Simulation summary

Q: What does DD-r2SCAN give for the complex formed by a Mn substitutional on Ga and a Sn substitutional on Ga in GaN (energetically preferred configuration in each charge state) (remark: the pair may not be bound; not checked against measurements)?
A: The lowest diagonal component of the elastic dipole tensor in its principal axes, for charge state +2 and a Fermi level at the valence band edge (positive if it swells the crystal) is 3.3 eV, the P_2 (principal elastic dipole components ordered P_1 ≤ P_2 ≤ P_3, positive = expansive), q = +2, E_F = E_VBM is 10.2 eV and the elastic dipole tensor, max. principal value (q = +2, E_F at VBM, > 0 for expansion) is 15.3 eV.

Task: estimate the HSE result for the complex formed by a Sc substitutional on Hf and a Si substitutional on Hf in m-HfO₂ (energetically preferred configuration in each charge state) (remark: the supercell may bias an open shell's anisotropy; not checked against measurements).
Answer: lowest diagonal component of the elastic dipole tensor in its principal axes, for charge state -2 and a Fermi level at the valence band edge (positive if it swells the crystal) -0.8 eV, P_2 (principal elastic dipole components ordered P_1 ≤ P_2 ≤ P_3, positive = expansive), q = -2, E_F = E_VBM 3.0 eV and elastic dipole tensor, max. principal value (q = -2, E_F at VBM, > 0 for expansion) 12.0 eV

Q: What does HSE give for the complex formed by a Li substitutional on Al and a Li substitutional on Al in AlN (energetically preferred configuration in each charge state) (remark: the pair may not be bound; not checked against measurements)?
A: The lowest diagonal component of the elastic dipole tensor in its principal axes, for charge state -3 and a Fermi level at the valence band edge (positive if it swells the crystal) is -11.0 eV, the P_2 (principal elastic dipole components ordered P_1 ≤ P_2 ≤ P_3, positive = expansive), q = -3, E_F = E_VBM is 23.8 eV and the elastic dipole tensor, max. principal value (q = -3, E_F at VBM, > 0 for expansion) is 24.2 eV.

Q: What does DD-r2SCAN give for Cl on C's site next to P on C's site in 4H-SiC (space group P63mc) (in its lowest form at each charge) (remark: the pair may not be bound; not checked against measurements)?
A: The lowest diagonal component of the elastic dipole tensor in its principal axes, for charge state +1 and a Fermi level at the valence band edge (positive if it swells the crystal) is 33.9 eV, the P_2 (principal elastic dipole components ordered P_1 ≤ P_2 ≤ P_3, positive = expansive), q = +1, E_F = E_VBM is 35.4 eV and the elastic dipole tensor, max. principal value (q = +1, E_F at VBM, > 0 for expansion) is 40.8 eV.